HSE06 on r2SCAN geometries run on a-InGaZnO4 (cooling rate 270 K/ps), Ga atom (bonded to 4 O; 3.56 Å from the defect) at an O vacancy holding one H (charge -1; as H on metal; the missing O was bonded to 2 In, 1 Ga and 1 Zn; nearest metals In at 1.9 Å, Ga at 1.9 Å, Zn at 2.0 Å, In at 2.7 Å and Ga at 3.6 Å) (remark: such values missed their lab check; a learned potential made the glass; it may ionize in a larger cell; metals trap two of the electrons, and in HSE06 such forms are almost never as stable as charge +1) finished: quadrupole coupling C_Q of ⁷¹Ga = 9.9 MHz
transition-state theory on HSE06-D3(BJ)//r2SCAN+rVV10 run on amorphous SiO2 with 4.1 OH/nm², thiophene adsorbed, surface cell area 1.45 nm² (remark: not checked against measurements; one patch of a glass that a learned potential made; the reference surface relaxed to a lower form; the slab has a lower form) finished: Arrhenius activation energy of molecular desorption (250 °C) = 0.69 eV, log10 of the rate constant of molecular desorption in s⁻¹ (150 °C) = 7.6, log10 of the rate constant of molecular desorption in s⁻¹ (250 °C) = 9.2, log10 of the rate constant of molecular desorption in s⁻¹ (350 °C) = 10.2, log10 of the rate constant of molecular desorption in s⁻¹ (450 °C) = 11.0